Formula	Space group	System	Functional	Remark	Result
gaseous B(OEt)3	-	name: triethoxyborane (TEB)	binary-encounter-Bethe (BEB) theory on G0W0 levels//ωB97X-D3(BJ)	not checked against measurements	total electron-impact ionization cross section at 12 eV 0.294 Å²; total electron-impact ionization cross section at 15 eV 2.19 Å²; total electron-impact ionization cross section at 20 eV 7.26 Å²; total electron-impact ionization cross section at 30 eV 15.2 Å²; total electron-impact ionization cross section at 50 eV 22.3 Å²; total electron-impact ionization cross section at 70 eV 24.1 Å²
wurtzite Al₀.₆₇Sc₀.₃₃N alloyed with Zn and Hf at 4.17% and 4.17% of the cation sites, respectively	-	stress-free, one quasi-random Al28Sc16Hf2Zn2N48 cell, uniform polarization reversal through the layered hexagonal structure	r2SCAN meta-GGA	the same calculation in r2SCAN+rVV10 missed its lab check; real films switch at far lower fields	intrinsic Ec from the steepest slope of the path (forward) 10.5 MV/cm; intrinsic coercive field from the maximum slope of the switching path, backward 9.8 MV/cm
reaction TiCp(NH)Cl3* + H* → TiCp(NH)Cl2* + HCl* on N/Ti-terminated TiN(100)	-	-	harmonic transition-state theory on RPBE//rev-vdW-DF2	a reactant or product has no intact minimum	log10 of the forward rate constant in s⁻¹ at 200 °C, per site at unit coverages -4.7; log10 of the forward rate constant in s⁻¹ at 300 °C, per site at unit coverages -1.6; log10 of the forward rate constant in s⁻¹ at 400 °C, per site at unit coverages 0.6
ClF₃ on clean GaAs(110)	-	coverage 0.74 per nm², reacted: split into Cl (on As), F (on As) and 2 × F (on Ga), 3 Cl-F bonds opened	r²SCAN+rVV10	this method missed its lab check	reactive adsorption energy relative to the gas-phase molecule (negative = exothermic) -8.53 eV
ordered Hf₀.₅Zr₀.₅O₂	Pc	substitutional C on the O site complexed with a H interstitial, on the O site with 1 Hf + 2 Zr neighbours at a mean 2.11 Å, net spin 0 μB at charge +3 and 1 μB at charge +2, in a metastable form at charge +2	r2SCAN meta-GGA	it has rearranged away from the named sites; one charge is never the lowest (negative U); from an extrapolated curve; such values missed their lab check	Franck–Condon shift dFC in charge state +2, from the geometry of charge state +3 2.65 eV; mean number of phonons emitted (Huang–Rhys factor) on relaxing in charge state +2 from the charge +3 geometry 60
zinc-blende boron phosphide	-	substitutional F on the P site, charge -1, 1 unpaired electron, F relaxed off the site, no free-carrier scattering, 1e20 defects/cm³	r²SCAN + T-matrix and Boltzmann transport	this method missed its lab check on dopants that give free carriers; leaves out scattering by the defect's spin or reorientation	mean defect scattering rate of 1.5 THz phonons 0.20 ns⁻¹; mean defect scattering rate of 2 THz phonons 0.65 ns⁻¹; mean defect scattering rate of 3 THz phonons 3.9 ns⁻¹; mean defect scattering rate of 4 THz phonons 26 ns⁻¹; mean defect scattering rate of 6 THz phonons 110 ns⁻¹; mean defect scattering rate of 8 THz phonons 140 ns⁻¹
InP(110)-supported Al_5 cluster (bare support)	-	lowest form found, unreacted with the surface	r²SCAN+rVV10	this method missed its lab check; may include a change of the surface itself; the intact adatom is only metastable; rests on an intact structure that is metastable against reacting with the surface; the flat form isn't level	Eb = [n E_adatom/slab − E_cluster/slab − (n − 1) E_slab]/n 0.51 eV; binding energy of one atom to the rest of the adsorbed cluster, relative to an isolated adatom (positive if bound) 0.65 eV
a-InGaZnO (In:Ga:Zn = 5:1:3)	-	O atom (bonded to 2 In and 2 Zn; 3.88 Å from the defect) at an O vacancy holding one H (charge -1; as H on metal; the missing O was bonded to 2 In and 2 Zn; nearest metals In at 1.6 Å, In at 2.0 Å, Zn at 2.1 Å, Zn at 3.2 Å and Zn at 3.5 Å)	r2SCAN meta-GGA	such values missed their lab check; a learned potential made the glass; metals trap two of the electrons, and in HSE06 such forms are almost never as stable as charge +1; the sign means little, as η is near 1	¹⁷O quadrupole coupling C_Q (eQV_zz/h) -1.76 MHz; EFG asymmetry parameter η 0.98
the aqueous cleavage of the Si-O bond of Si(OH)3-OB(OH)3⁻ (a cluster model of borosilicate glass) by F⁻ with NH4⁺	-	3 further explicit waters, etchant at 1 mol/L, its parts already together, associative path	r²SCAN-D4/SMD//B3LYP-D4	this method missed its lab check	ΔG‡(25 °C, largest rise from reactants or any earlier minimum) 46.6 kJ/mol; per-bond log10 TST rate (rate in s⁻¹) for 1 M preassociated etchant at T = 25 °C 4.6
polar orthorhombic (Pca21) ZrO2 with S on 6.25% of the anion sites	-	stress-free, Zr32O60S4 cell, uniform polarization reversal with the polar and spacer layers swapping roles	HSE06 on r²SCAN+rVV10 geometries	-	calculated energy band gap (at the transition state) 3.5 eV
Pt2Si	I4/mmm	free-standing 0.65 nm diameter [110] nanowire, 12 atoms per repeat, as Pt8Si4	r2SCAN meta-GGA	partly reconstructed from the ideal cut	Fermi-level density of states D(EF) after broadening (EF lying in the energy gap) 0.231 states/(eV atom)
formation of SiHF₃ and SiF(OH)₃ from HF and Si(OH)₃(SiF₃) in aqueous solution	-	undissociated molecules at 1 mol/L in pure water, no explicit solvent	PBE0-D3(BJ)/SMD//B3LYP-D4	checked against only a few measurements; the continuum hydrates HF too weakly	Gibbs free energy of reaction at 25 °C -153.5 kJ/mol
substrate-free ZrO₂ film with a thickness of 6 cation layers, cut parallel to the (100) plane of the polar Pca21 crystal	-	polar axis c, 1×2 cell, bare, doped with 1 Ce for Zr per 51 Å² cell, dopants in the outermost cation layer	r²SCAN+rVV10	not checked against measurements	mean change on doping in the bond vectors of cation layer 1, counted from the face near the dopants 0.56 angstrom; mean change on doping in the bond vectors of cation layer 2, counted from the face near the dopants 0.22 angstrom; mean change on doping in the bond vectors of cation layer 3, counted from the face near the dopants 0.05 angstrom; mean change on doping in the bond vectors of cation layer 4, counted from the face near the dopants 0.02 angstrom; mean change on doping in the bond vectors of cation layer 5, counted from the face near the dopants 0.01 angstrom; mean change on doping in the bond vectors of cation layer 6, counted from the face near the dopants 0.01 angstrom
dissociation of adsorbed BHOC(CH₃)(CHC(CH₃)(O)) into acac* and BH* on Pt(111)	-	acac: acetylacetonate	RPBE//rev-vdW-DF2	-	forward barrier Ea,fwd, referenced to the adsorbed reactant 1.02 eV
4H-SiC	P63mc	B on C's site next to Si on C's site, 4H polytype, charge 0, spin 1/2, on the quasi-cubic site of C and the quasi-cubic site of C, about C1 symmetry, nucleus: Si with 4 C at 1.88 to 1.89 Å, 4.78 Å from the atom with the most spin	DD-PBE0 on HSE06 geometries	-	spin-up minus spin-down electron count in the atom's Voronoi cell 0.011 electrons
bare MgO(100)	-	ordered monolayer of the alcohol C8H18O (R-OH → RO* + H*, R = octyl, H* on a surface anion), 3.79 molecules per nm², 1 per cell	r²SCAN+rVV10 on rev-vdW-DF2 geometries	not checked against measurements; protons moved, so the layer isn't quite the equation's product	ΔE_rxn per molecule (vs uncoated surface + gas, negative if favourable) -1.35 eV
amorphous In-Ga-Zn oxide (In:Ga:Zn = 2:1:3)	-	Zn atom (bonded to 4 O; 2.45 Å from the defect) at interstitial H (charge +1; as a hydroxyl; nearest metals In at 2.4 Å, Zn at 2.4 Å, Zn at 2.5 Å, Zn at 2.6 Å and Zn at 2.7 Å)	LAK on r²SCAN geometries	such values missed their lab check; a learned potential made the glass; the sign means little, as η is near 1	C_Q(⁶⁷Zn) 15.3 MHz
the gas-phase dissociative electron attachment e⁻ + BMe2(NC4H8) → BMe2 + NC4H8⁻	-	ligand: pyrrolidino	CCSD(T)//ωB97X-D3(BJ)	not checked against measurements	thermochemical threshold Eth(0 K) 4.75 eV
a-InGaZnO (In:Ga:Zn = 3:2:1)	-	O atom (bonded to 3 In and 1 Zn at 2.02 to 2.38 Å), defect-free, quenched sample 7	HSE06 on r²SCAN geometries	such values missed their lab check; a learned potential made the glass	¹⁷O quadrupole coupling C_Q (eQV_zz/h) 3.96 MHz
In-Zn-O in the amorphous phase (In:Zn at. ratio 5:1)	-	In atom (neighbours O at 1.99, 2.02, 2.07 and 2.08 Å; nearest metal In at 3.25 Å; 2.17 Å from the defect) at an O vacancy (charge +2; the missing O was bonded to 3 In; nearest metals In at 1.9 Å, In at 2.0 Å, In at 2.2 Å, In at 3.7 Å and In at 3.9 Å)	LAK on r²SCAN geometries	such values missed their lab check, which had only other elements; a learned potential made the glass	¹¹⁵In nuclear quadrupole coupling constant (C_Q) 290 MHz; EFG asymmetry parameter η 0.74
zircon (ZrSiO₄)	-	substitutional F on the O site complexed with an O-site vacancy, charge -2, spin 1/2, about Cs symmetry, nucleus: Si with 2 O at 1.73 Å and 1 Zr at 2.52 Å, 2.52 Å from the atom with the most spin	PBEsol on HSE06 geometries	the isotropic part lacks core polarization	²⁹Si a_iso 56.8 MHz; anisotropic ²⁹Si hyperfine constant b (A∥ = a + 2b) -14.0 MHz
titanium diboride	P6/mmm	N interstitial migration, in the fastest direction, along [001], under 1 bar each of NH3 and H2, as if the solution stayed dilute and no compound formed	RPBE + harmonic transition-state theory on rescaled r²SCAN geometries and vibrations	not checked against measurements; one hop wasn't confirmed by a DFT saddle, so a barrier may be higher; reaching this path from the most stable site may cost more	common logarithm of the permeability coefficient in atoms per metre per second at 100 °C -54.4; common logarithm of the permeability coefficient in atoms per metre per second at 400 °C -19.7; common logarithm of the permeability coefficient in atoms per metre per second at 800 °C -3.5
2H-molybdenum disulphide	P6₃/mmc	substitutional C on the S site complexed with substitutional N on the S site, 2H polytype, at the measured lattice, charge -1, C3v symmetry, local vibrational mode: the 3rd highest of 4, 2-fold degenerate	r2SCAN meta-GGA	-	fractional contribution of the defect's nitrogen atom to the kinetic energy of the mode 0.91; squared amplitude of the normalized mass-weighted eigenvector on a Mo atom 2.02 Å from the defect C, largest of 3 such values 0.02; fraction of the mode's kinetic energy on a Mo atom 2.02 Å from the defect's C atom (2nd largest fraction among 3 such atoms) 0.02; fraction of the mode's kinetic energy on a Mo atom 2.02 Å from the defect's C atom (3rd largest fraction among 3 such atoms) 0.02
the reactant complex of the gas-phase ligand exchange GeH3Cl + AlH3 → GeH4 + AlH2Cl	-	singlet	ωB97X-D3(BJ)	-	Al–Cl distance (bond formed in the reaction) 2.48 angstrom; bond order (Mayer) of the Al–Cl bond formed on going from reactants to products 0.38
hydroxylated α-cristobalite SiO₂(101) (single silanols, 4.9 OH/nm²)	-	reaction O-H* + SiCl4 + NMe3 → O-SiCl3* + NMe3·HCl (first ligand exchange), 1.63 nm² cell	rev-vdW-DF2//r²SCAN+rVV10	not checked against measurements	pre-reaction co-adsorption energy of both molecules, negative if bound -1.31 eV; final-state energy with the by-product desorbed, referenced to the isolated reactants -1.05 eV; energy of reaction ΔEr at the most favourable site studied (reactants and products both separated) -1.19 eV; ΔE_rxn from separated reactants to products still adsorbed on the surface -2.37 eV; desorption energy of the gas-phase product 1.33 eV
reaction MoCp2Cl2* → Mo(cyclo[CCHCHCHCH])CpCl2* + H* on Mo(110) precovered with 1.7 (Cp) per nm²	-	1.75 nm² cell	harmonic transition-state theory on RPBE//rev-vdW-DF2	the barrier may be too low, as DFT didn't follow the whole path; any barrier to entering the layer is left out; may be too fast, as any rise to the separated fragments isn't counted	log10 of the unblocked reaction probability per gas-surface encounter at 300 °C (no blocking by the layer) -6.7
the reaction cyclo[CH(O)CHCHCH2CHCH]* → cyclo[CH(O)CHCHCHCHCH]* + H* on Rh(100)	-	-	RPBE//rev-vdW-DF2	not checked against measurements	ΔE of reaction with adsorbates at infinite separation -0.22 eV
cubic indium(III) oxide	-	substitutional C on the O site, net spin 1 μB at charge +5 and 0 μB at charge +4, in a metastable form at charge +4	HISS	it has rearranged away from the named sites; one charge is never the lowest (negative U); the same atoms are lower as another defect; an unsure charge correction; the host also self-traps holes; such barriers missed their lab check, and real ones can be far lower	height of the crossing point above the initial-state minimum in the configuration coordinate diagram, hole capture at q = +4 0.23 eV
Ga-Zn-O in the amorphous phase (Ga:Zn at. ratio 2:1)	-	Zn atom (bonded to 4 O; 3.09 Å from the defect) at interstitial H (charge -1; as H on metal; nearest metals Zn at 1.6 Å, Ga at 1.8 Å, Ga at 2.9 Å, Zn at 3.1 Å and Zn at 3.2 Å)	LAK on r²SCAN geometries	such values missed their lab check; a learned potential made the glass; usually not the lowest form at this charge; the sign means little, as η is near 1	C_Q(⁶⁷Zn) -19.1 MHz
gas-phase proton-transfer reaction Sc(CH₃O)₂Br + CH₃OH → Sc(CH₃O)₃ + HBr	-	-	ωB97X-D3(BJ)	-	Sc-O bond length in the first product (bond formed by the reaction) 1.88 angstrom; Mayer bond order (MBO) of the newly formed Sc–O bond in the first product 0.87; Sc Hirshfeld charge (first product) 0.84 e; new H–Br bond length in the second product 1.42 angstrom; Mayer bond order of the new H-Br bond in the second product 0.99
near-interfacial V_O in an amorphous ZrO₂/Al₂O₃ bilayer, both layers amorphous	-	2.0 Å into the amorphous ZrO2 from interface 1, at a site bonded to 3 Zr, Fermi level at the VBM of amorphous ZrO2, against O2 molecules	HSE06 hybrid DFT	one site in one model; a lower electronic state wasn't relaxed; not converged with the cell's size; not checked against measurements	E_form(q = -2) 15.73 eV
low-density non-crystalline InGaZnO₄ (mass density 5.53 g/cm³)	-	O atom (bonded to 1 In and 2 Ga; to 1 In, 2 Ga and 1 Zn without the defect; 2.52 Å from the defect) at interstitial H (charge +1; as a hydroxyl; nearest metals In at 2.7 Å, In at 2.8 Å, In at 3.0 Å, Ga at 3.2 Å and Ga at 3.3 Å)	r2SCAN meta-GGA	such values missed their lab check; a learned potential made the glass; includes a lasting rearrangement of the glass	¹⁷O quadrupole coupling C_Q (eQV_zz/h) 6.14 MHz; EFG asymmetry parameter η 0.25